Computed values

When SrUO2(TeO3)2 [C2/m] is calculated with r2SCAN+SOC, the r2SCAN gap with SOC is 2.25 eV.
We ran r2SCAN+SOC on Ga2TeSeS [Cc] and found that its r2SCAN gap with SOC is 1.97 eV.
When BiAuS2 [P1] is calculated with r2SCAN+SOC, the r2SCAN gap with SOC is 0.63 eV.
When LiNaO2 [#194] is calculated with r2SCAN+SOC, the r2SCAN gap with SOC is 2.26 eV.
When O7P2Zn2 [#2] is calculated with r2SCAN+SOC, the r2SCAN gap with SOC is 4.64 eV.
When CaCuS2ScTe [#63] is calculated with r2SCAN+SOC, the r2SCAN gap with SOC is 0.30 eV.
When C11H12N4S2 [#2] is calculated with r2SCAN+SOC, the r2SCAN gap with SOC is 2.12 eV.
When B2K2O10Se3 [#62] is calculated with r2SCAN+SOC, the r2SCAN gap with SOC is 4.61 eV.